Simulation summary

compound, case, functional, remark, result
step Al(C₂H₅)₂I* → Al(C₂H₅)I* + C₂H₅* on the (001) surface of η2-CuAl (b < c < a) with Al/Cu termination, -, r2SCAN+rVV10//rev-vdW-DF2, the same calculation in rev-vdW-DF2 missed its lab check, activation barrier relative to the adsorbed reactant 0.21 eV; apparent activation energy relative to the gas-phase reactant -1.85 eV
reaction SiH3N(CH3)2* → N(CH3)2* + SiH3* on Si-terminated IrSi(011) (axes b < a < c) precovered with 3.8 N(CH3)2 per nm², 1.57 nm² cell, rev-vdW-DF2, "this method missed its lab check on clean surfaces' barriers; the layer rearranges into a higher form than its reference, and a lower one may exist; it may split as it lands; only an estimate, as no saddle converged", activation barrier relative to the adsorbed reactant 0.26 eV
"Si₂Cl₆* → 2 SiCl₃* step on MoSi₂(112) (tetragonal, Si-terminated) at an Cl precoverage of 6.5 atoms per nm²", 1.24 nm² cell, rev-vdW-DF2, "this method missed its lab check on clean surfaces' barriers; the surface itself rearranges; the layer rearranges into a higher form than its reference, and a lower one may exist; may include a further rebuilding of the surface; a lower path, on which other bonds change too, may exist", activation barrier relative to the adsorbed reactant 3.49 eV; apparent activation energy relative to the gas-phase reactant 2.98 eV
reaction NiCp(NO)* → Ni(NO)* + (Cp)* on Si-terminated NiSi2(111) precovered with 7.8 Cl per nm², 1.15 nm² cell, RPBE//rev-vdW-DF2, "an adsorbed state may be short-lived; the surface itself rearranges; the layer rearranges into a higher form than its reference, and a lower one may exist; only an estimate, as no saddle converged; the reactant is unbound in this method, so this means little", activation barrier relative to the adsorbed reactant 3.01 eV
surface reaction cyclo[C(O)CH₂CH₂CCHCH₂CH₂CH](ads) → cyclo[C(O)CCH₂CH₂CHCCH₂CH₂](ads) + H(ads) on Pt(111), -, r2SCAN+rVV10//rev-vdW-DF2, the same calculation in rev-vdW-DF2 missed its lab check, activation barrier relative to the adsorbed reactant 0.45 eV
"reaction of 1,3-cyclohexadiene (chd*) to cyclo[CH₂CHCHCHCHCH]* + H* on CH₂CHCHCH₂-covered Mo(110) with 1.8 CH₂CHCHCH₂ per nm²", "1.12 nm² cell, chd: 1,3-cyclohexadiene", optB88-vdW//rev-vdW-DF2, the same calculation in rev-vdW-DF2 missed its lab check on clean surfaces' barriers; the layer has a lower arrangement that the search missed, "activation barrier relative to the adsorbed reactant 0.23 eV; transition-state destabilization relative to the clean surface, both energies referenced to the gas (positive = less stable) 0.12 eV"
reaction Ru(cymene)(tmm)* → Ru(CH2C(CH)CH2)(cymene)* + H* on Ru(0001) precovered with 7.5 O per nm², "1.59 nm² cell, cymene: p-cymene, tmm: trimethylenemethane", rev-vdW-DF2, this method missed its lab check on clean surfaces' barriers, activation barrier relative to the adsorbed reactant 0.51 eV
"transfer of one hydrogen atom from SiH₃N(CH₃)₂* to the surface, leaving SiH₂N(CH₃)₂*, on CoSi(100) (Co/Si-terminated, 3.4 preadsorbed CO/nm²)", 1.17 nm² cell, rev-vdW-DF2, this method missed its lab check on clean surfaces' barriers; an adsorbed state may be short-lived; it may split as it lands, activation barrier relative to the adsorbed reactant 0.12 eV
CH₃CH(CH₃)OH* dissociation to CH₃CH(CH₂)OH* and H* on Rh(111) with 1.9 preadsorbed methylcyclopentadienyl groups per nm², 1.57 nm² cell, optB88-vdW//rev-vdW-DF2, the same calculation in rev-vdW-DF2 missed its lab check on clean surfaces' barriers, activation barrier relative to the adsorbed reactant 0.85 eV
"transfer of one chlorine atom from SiHCl₃* to the surface, leaving SiHCl₂*, on NiSi(111) (Ni/Si-terminated, 1.7 preadsorbed CH₂CHCH₂/nm²)", 1.16 nm² cell, rev-vdW-DF2, this method missed its lab check on clean surfaces' barriers; the saddle is mainly another motion than the bond's breaking, "activation barrier relative to the adsorbed reactant 0.19 eV; activation energy of the reverse reaction from the separately adsorbed products 1.68 eV; transition-state destabilization relative to the clean surface, both energies referenced to the gas (positive = less stable) -0.51 eV"
cleavage of adsorbed SiHCl₃ to adsorbed SiCl₃ plus adsorbed H on Ru/Si-terminated CsCl-type RuSi(110) precovered to 16.5 Ru per nm², 0.97 nm² cell, RPBE//rev-vdW-DF2, "the program warned about an electronic state; an adsorbed state may be short-lived; it may split as it lands; the saddle is mainly another motion than the bond's breaking; the reactant is unbound in this method, so this means little; the top lies below the separated reactants or products", activation barrier relative to the adsorbed reactant -0.06 eV
reaction Hf(cyclo[C(CH2)CHCHCHCH])(CH3O)(MeCp)(CH3)* → Hf(CH3O)(MeCp)(CH3)* + cyclo[C(CH2)CHCHCHCH]* on Si-terminated HfSi(210) (axes b < c < a), -, optB88-vdW//rev-vdW-DF2, "the same calculation in rev-vdW-DF2 missed its lab check; an adsorbate's ring lies on the surface, and has nearly left its metal", activation barrier relative to the adsorbed reactant 0.53 eV
"Al(N,N'-dimethylacetamidinato)* → Al* + N,N'-dimethylacetamidinate* on the RuAl (110) surface with an Al/Ru termination", "Me-amd: N,N'-dimethylacetamidinate", optB88-vdW//rev-vdW-DF2, the same calculation in rev-vdW-DF2 missed its lab check; DFT didn't follow the whole path, activation barrier relative to the adsorbed reactant 0.84 eV
"Al–I bond cleavage in surface-bound Al(CH₃CH(CH₂)CH₃)2I, giving adsorbed Al(CH₃CH(CH₂)CH₃)2 and adsorbed I, on Al-terminated D023 ZrAl₃(110)", -, RPBE//rev-vdW-DF2, -, activation barrier relative to the adsorbed reactant 0.07 eV; apparent activation energy relative to the gas-phase reactant -0.18 eV
the reaction SiH3Cl* → SiH2Cl* + H* on Si-terminated PtSi(011) (axes b < a < c) precovered with 3.8 CH2CHCH2 per nm², 1.58 nm² cell, rev-vdW-DF2, this method missed its lab check on clean surfaces' barriers, activation barrier relative to the adsorbed reactant 0.81 eV; activation energy of the reverse reaction from the separately adsorbed products 1.35 eV; apparent activation energy relative to the gas-phase reactant 0.46 eV
fragmentation of surface-bound MoP(PF₃)₄ into surface-bound MoP(PF₃)₃ and PF₃ on the (001) face of beta-Mo₂N terminated by molybdenum and nitrogen, -, RPBE//rev-vdW-DF2, "a pose with a barely broken bond is lower; the barrier may be too low, as DFT didn't follow the whole path; an earlier saddle may be higher", activation barrier relative to the adsorbed reactant 0.20 eV
SiH₂I₂* dissociation into SiHI₂* and H* on Si-terminated TaSi₂(101̄2) with 9.2 preadsorbed Cl atoms per nm², 1.53 nm² cell, optB88-vdW//rev-vdW-DF2, "the same calculation in rev-vdW-DF2 missed its lab check on clean surfaces' barriers; the surface itself rearranges; the layer rearranges into a lower form than its reference; it may split as it lands; the layer has a lower arrangement that the search missed; counts from the reactant's rearranged layer; the top may be too high, as its layer is in a higher form than the reactant's; may include a further rebuilding of the surface; the layer is metastable", activation barrier relative to the adsorbed reactant 2.00 eV
breakdown of Hf(HBr)NBr₃ already adsorbed on Hf/N-terminated HfN(100) into HfNBr₃* and HBr*, -, optB88-vdW//rev-vdW-DF2, "the same calculation in rev-vdW-DF2 missed its lab check; freeing the products takes more than this barrier; only an estimate, as no saddle converged; a reactant or product has no intact minimum", activation barrier relative to the adsorbed reactant 0.22 eV
surface step Al(hfac)* → Al* + hfac* on Cu(111), hfac: hexafluoroacetylacetonate, r2SCAN+rVV10//rev-vdW-DF2, the same calculation in rev-vdW-DF2 missed its lab check, activation barrier relative to the adsorbed reactant 2.08 eV
surface reaction Ir(CH₂CH)(C₂H₄)_ads → Ir(C₂H₄)_ads + CH₂CH_ads over Ir(100), -, RPBE//rev-vdW-DF2, -, activation barrier relative to the adsorbed reactant 0.36 eV
the reaction COOH* → CO2* + H* on Al-terminated NiAl(100), -, rev-vdW-DF2, this method missed its lab check, activation barrier relative to the adsorbed reactant 0.75 eV
SiH₃CH₃* → SiH₂CH₃* + H* step on Si-terminated CoSi₂(111) at an acetylacetonate (acac) precoverage of 3.4 nm⁻², "1.49 nm² cell, acac: acetylacetonate", r2SCAN+rVV10//rev-vdW-DF2, the same calculation in rev-vdW-DF2 missed its lab check on clean surfaces' barriers; the surface itself rearranges; the layer has a lower arrangement that the search missed, activation barrier relative to the adsorbed reactant 1.37 eV
reaction Ti(HN(CH3)2)(N(CH3)2)Cp(NH)* → Ti(N(CH3)2)Cp(NH)* + HN(CH3)2* on N/Ti-terminated TiN(100), -, RPBE//rev-vdW-DF2, the top lies below the separated reactants or products, activation barrier relative to the adsorbed reactant -0.23 eV
reaction SiH₂I₂* → SiH₂I* + I* on Si-terminated C54-TiSi₂(111) precovered with 5.9 I per nm², 1.36 nm² cell, r2SCAN+rVV10//rev-vdW-DF2, the same calculation in rev-vdW-DF2 missed its lab check on clean surfaces' barriers; the layer has a lower arrangement that the search missed; the surface itself rearranges, activation barrier relative to the adsorbed reactant 1.51 eV; apparent activation energy relative to the gas-phase reactant 1.01 eV